[r²SCAN] CaO₆Pb₂Pt (space group Cmmm): Fermi-level density of states g(EF) in the presence of SOC = 0.12 per eV per atom
[r2SCAN+rVV10] AuSnSe (space group Pnma): calculated band-gap energy (incl. SOC) = 0.00 eV
[r2SCAN+rVV10] Br₄CdLiNa (space group Imma): me* (DOS) = 0.36 m0, conduction band effective density of states Nc at room temperature = 5.4e+18 cm^-3, CB1–CB2 separation = 0.35 eV, hole effective mass = 3.5 m0, density-of-states mass md* for holes = 5.0 m0, effective density of states at the valence band edge at room temperature = 2.8e+20 cm^-3
[r2SCAN+U] AlCrNiO₄ (space group P4₁22): bulk modulus B0 = 221 GPa
[r²SCAN] Na₂O₆OsSr (space group P2₁/c): conduction-band effective mass = 0.87 m0
[r²SCAN] hexagonal Sc3In (space group P63/mmc): calculated bandgap energy = 0.0 eV
[r²SCAN] CaCuSn₄ (space group Cmcm): calculated band-gap energy (incl. SOC) = 0.00 eV
[r²SCAN] N₅PuTh₂ (space group C2/c): enthalpy of formation = -1.4 eV/atom
[r²SCAN] Pd₅Pt₃ (space group R-3m): density of states at the Fermi level = 1.69 per eV per atom
[r²SCAN] strontium iron niobate (Sr₂FeNbO₆) (space group P4/mmm): AFM–PM transition temperature TN = 221 K, mean-field critical temperature = 508 K, paramagnetic Curie temperature θp = -495 K, magnon band width = 57 meV, maximum magnon propagation speed = 33 km s⁻¹, minimum spin-wave velocity = 14 km s⁻¹
[r²SCAN] Al₂Fe₃Ga (space group Pmmm): elastic tensor component C11 = 281 GPa, elastic tensor component C12 = 95.1 GPa, elastic tensor component C13 = 54.9 GPa, elastic tensor component C22 = 188 GPa, elastic tensor component C23 = 95.7 GPa, elastic tensor component C33 = 281 GPa
[r2SCAN+rVV10] Br₇Ga₃Hf (space group Cm): conduction-band effective mass = 2.00 m0